{"compound": "bare (0001) face of ruthenium", "system": "MoCl5 adsorbed on a full inhibitor layer of 3-hexyne (bound by hexyne → C6H9* + ½ H2; 3.2 per nm²), 1.57 nm² cell", "method": "r²SCAN+rVV10", "remark": "the adsorbed precursor is ionized, so this holds only at about one per cell", "nearest-neighbor distance from the molecule's Mo to inhibitor H [Å]": 2.97, "Mo height of the precursor above the pristine layer's top heavy atom [Å]": 2.4, "Bader charge of the adsorbate [e]": -0.75}
{"compound": "SiFI2* -> SiFI* + I* on PtSi(011) with Si termination, in the b < a < c setting", "method": "harmonic transition-state theory on optB88-vdW//rev-vdW-DF2", "remark": "the same calculation in rev-vdW-DF2 missed its lab check on barriers; the saddle has no imaginary mode on a rigid slab", "log₁₀ of the forward rate constant kf (s⁻¹) at 200 °C": 11.7, "log₁₀ of the forward rate constant kf (s⁻¹) at 300 °C": 11.8, "log₁₀ of the forward rate constant kf (s⁻¹) at 400 °C": 11.9, "log10 of the reverse rate coefficient in s⁻¹ per surface site at 300 °C, for unit coverages of the reacting species": 8.0}
{"compound": "gaseous InClI", "system": "name: chloroiodoindium", "method": "binary-encounter-Bethe (BEB) theory on Hartree-Fock orbitals with an ωB97M-V threshold", "remark": "not checked against measurements", "total electron-impact ionization cross section at 10 eV [Å²]": 0.188, "total electron-impact ionization cross section at 12 eV [Å²]": 1.03, "total electron-impact ionization cross section at 15 eV [Å²]": 3.18, "total electron-impact ionization cross section at 20 eV [Å²]": 6.28, "total electron-impact ionization cross section at 30 eV [Å²]": 9.64, "total electron-impact ionization cross section at 50 eV [Å²]": 12.0}
{"compound": "perfect crystal of fcc Rh", "system": "pulled normal to (111) at 0 K with the lateral lattice held and no shear, in its smallest cell, which allows no slip, tension positive", "method": "GGA-PBEsol", "normal stress σn (ε = 30%) [GPa]": 40.6}